Simulation summary

With LAK on r2SCAN geometries, we obtain for a Ga atom (bonded to 4 O at 1.80 to 1.96 Å) in low-density amorphous structure of InGaZnO$_{4}$ at 5.53 grams per cubic centimetre (defect-free, quenched sample 3) (remark: such values missed their lab check; a learned potential made the glass) a quadrupole coupling C_Q of ⁷¹Ga of 17.8 MHz.